When Mo$_3$Mn$_3$B$_4$ in Amm2 is calculated with r2SCAN meta-GGA, the shear modulus of elasticity is 184 GPa and the Young's modulus of elasticity is 443 GPa.
We ran r2SCAN+U on MoO(PO$_4$) in Cc and found that its shear modulus of elasticity is 45 GPa and its Young's modulus of elasticity is 111 GPa.
We ran r2SCAN meta-GGA on CaAl$_4$Si$_2$O$_{10}$(OH)$_2$ in Cc and found that its shear modulus of elasticity is 64 GPa and its Young's modulus of elasticity is 160 GPa.
We ran r2SCAN meta-GGA on aphthitalite (tripotassium sodium disulfate) and found that its shear modulus of elasticity is 23 GPa and its Young's modulus of elasticity is 58 GPa.
When FeInF$_6$ in R$\bar{3}$ is calculated with r2SCAN+U, the shear modulus of elasticity is 29 GPa and the Young's modulus of elasticity is 61 GPa.
When rocksalt scandium mononitride in Fm$\bar{3}$m is calculated with r2SCAN meta-GGA, the shear modulus of elasticity is 168.9 GPa and the Young's modulus of elasticity is 401 GPa.
We ran r2SCAN meta-GGA on LaBi2O4Cl in P4/mmm and found that its shear modulus of elasticity is 31 GPa and its Young's modulus of elasticity is 81 GPa.
When CaAlSiO$_4$F in C2/c is calculated with r2SCAN meta-GGA, the shear modulus of elasticity is 83 GPa and the Young's modulus of elasticity is 207 GPa.
When YBi$_3$O$_6$ in R$\bar{3}$ is calculated with r2SCAN meta-GGA, the shear modulus of elasticity is 33 GPa and the Young's modulus of elasticity is 82 GPa.
When PrTiN$_2$ in R$\bar{3}$m is calculated with r2SCAN meta-GGA, the shear modulus of elasticity is 119.1 GPa and the Young's modulus of elasticity is 298 GPa.
When KSbP$_2$S$_6$ in P2$_1$ is calculated with r2SCAN meta-GGA, the shear modulus of elasticity is 9 GPa and the Young's modulus of elasticity is 22 GPa.
When Fe$_5$Al$_8$ in I$\bar{4}$3m is calculated with r2SCAN meta-GGA, the shear modulus of elasticity is 55 GPa and the Young's modulus of elasticity is 145 GPa.